Simulation summary

| Formula | Symmetry | System | Functional | Remark | Ionization potential [eV] |
|---|---|---|---|---|---|
| GeAsSe | - | sheet | PBE+D3(BJ) | - | 5.6 |
| potassium thallium chloride KTlCl2 | P-3m1 | (10-10) surface, thickness t = 7.5 Å | DFT (LDA) | - | 6.3 |
| GeSb2Se2Te2 | R3m | sheet, thickness 1 layer | rev-vdW-DF2 | doubtful | 4.8 |
| Ge3Sb6Se2STe9 | - | sheet | DFT-HSE06 | doubtful | 5.1 |